| Formula | Space group | Theory | N(EF) [per eV per atom] |
|---|---|---|---|
| ScVRu | Cmcm | r²SCAN | 0.64 |
| Ca6Co2Sn7 | C2/m | r²SCAN | 0.26 |
| Ba2RhIrGe2 | P-4m2 | r²SCAN+rVV10 | 0.44 |
| AuIn | Cmcm | r²SCAN | 0.28 |
| V6RuIr5 | Cmmm | r²SCAN | 0.97 |
| Ta3Ga2C | P4132 | r²SCAN | 0.24 |
| ZrTi2Rh2In3 | Amm2 | r²SCAN | 0.37 |
| Ca4GaP | P4/mmm | r²SCAN | 0.30 |
| Y4Sb2PS | P2/m | r²SCAN+rVV10 | 0.24 |
| Ti4V3Mo4 | C2/m | r²SCAN | 0.93 |
| Dy5Co2B6 | R-3m | r²SCAN | 0.32 |
| FeNiB2 | Amm2 | r²SCAN | 0.28 |